DFT results

A Sr atom occupying a Hf lattice site in monoclinic HfO2 [P21/c, monoclinic] (total magnetic moment 2 μB for q = +2 and 1 μB for q = +1, metastable configuration at q = +2) was studied in DD-r2SCAN (remark: the host also self-traps holes; such values missed their lab check), where its vertical photoionization energy (hole release from charge +2) equals 2.18 eV.